Calculated properties

Crystal	Space group	System	Functional	Surface formation energy [J m⁻²]
wolframite-type ScNbO4	P2/c	(111) surface	r²SCAN	1.27
L10 MnGa	P4/mmm	(110) surface	r2SCAN+rVV10	1.57
Na2Sr2Ag15(01-11) surface	R-3m, #166	-	PBEsol	0.81
alpha-titanium aluminum carbide 312(10-11) surface	-	-	r²SCAN	2.31
perovskite calcium hafnium sulfide(121) surface	-	-	r2SCAN+rVV10	0.84
Cu2ZnSiTeS3(110) surface	Pmn21, #31	-	r²SCAN	0.24
YAlO3	Pnma	(100) surface	r²SCAN	1.68
TlNbO4(11-1) surface	P2/c, #13	-	r²SCAN	0.81
Sr9Sn3O2(01-12) surface	P-3m1, #164	-	r²SCAN	0.56
HgIn4Te3	C2/m	(100) surface	r2SCAN+rVV10	0.30
Tb5S7(31-1) surface	C2/m, #12	-	r2SCAN+rVV10	0.84
palladium sulfide(102) surface	P42/mmc, #131	-	r²SCAN	0.86